Simulation summary

SrNbO2N [#140] was studied in r²SCAN, where its formation energy per atom equals -2.49 eV atom⁻¹.
TiPd2CuAu [#11] was studied in r²SCAN, where its formation energy per atom equals -0.42 eV atom⁻¹.
C14H8N2O4 [Pc] was studied in r2SCAN+rVV10, where its formation energy per atom equals -0.14 eV atom⁻¹.
Within r²SCAN, Dion–Jacobson layered perovskite CsBiNb2O7 is found to have a formation energy per atom of -2.50 eV atom⁻¹.
CsSrCdBr5 [#15] was studied in r2SCAN+rVV10, where its formation energy per atom equals -1.77 eV atom⁻¹.
CaPd2Sb [#62] was studied in r²SCAN, where its formation energy per atom equals -0.84 eV atom⁻¹.
Within r2SCAN+rVV10, DyCo(CN)6·4H2O [#63] is found to have a formation energy per atom of -0.59 eV atom⁻¹.
Ta4AlGe [#124] was studied in r²SCAN, where its formation energy per atom equals -0.29 eV atom⁻¹.
CaZr2Zn3 [#123] was studied in r²SCAN, where its formation energy per atom equals -0.26 eV atom⁻¹.
Within r²SCAN, Rh4PdGa3 [#123] is found to have a formation energy per atom of -0.53 eV atom⁻¹.
Within r²SCAN, Pd5Pt2Zn [#55] is found to have a formation energy per atom of -0.20 eV atom⁻¹.
Within r²SCAN, Fe4B3 [#15] is found to have a formation energy per atom of -0.22 eV atom⁻¹.